Computed values

compound	space group	system	theory	remark	result
Pb2SnSeS2	C2/c	-	HSE06	-	volume 27 Å³ per atom
BeZnTe2	P3m1	-	PBEsol	-	static dielectric constant 10
MgMoRuIr	F-43m	cell parameters taken from MgTaRuIr	LDA	-	density of states within about 0.2 eV of the Fermi level 1.268 states/eV per atom; mean Fermi velocity 2.080 10⁵ m/s; largest spin moment on one atom 0.000 μB
Pb4C3Ge	I-42m	-	TPSS	doubtful: it includes the strain energy of another functional's geometry	formation energy 1.2 eV per atom